Simulation summary

| Compound | Functional | Remark | Reaction energy at infinite separation of the adsorbed species [eV] |
|---|---|---|---|
| reaction Ir(Cp)* → Ir(cyclo[CCHCHCHCH])* + H* on Ir(211) | rev-vdW-DF2 | this method puts whole depositions too far uphill | -0.19 |